DFT results

SevenNet-l3i5+D3(BJ) (machine-learned potential) run on BaAl2HfO6 [R32, rhombohedral] finished: V/N = 11 Å3/atom
r²SCAN run on CdHgTe2 [P3m1], -3% uniaxial strain along [11-20], other dimensions held (remark: without LO-TO splitting) finished: highest phonon wavenumber at q = 0 (without LO–TO splitting) = 148 cm-1
PBE run on Zn3P2 [Pn-3m, cubic], external pressure of 8 GPa finished: lattice parameter a = 5.536 Å, density = 5.052 g/cm^3, nearest-neighbor distance averaged over all atoms = 2.397 Å, shortest P–neighbor distance in the first coordination shell = 2.397 Å, largest P–ligand distance in the first coordination shell = 2.397 Å, volume change = -8.630 % [measured: Zn3P2 (tetragonal, P42/nmc) at ambient pressure: density 4.54 g/cm³ (X-ray)]
PBEsol run on GeScInSe4 [I-4m2, tetragonal], +2% (001) biaxial strain finished: V/N = 24 Å3/atom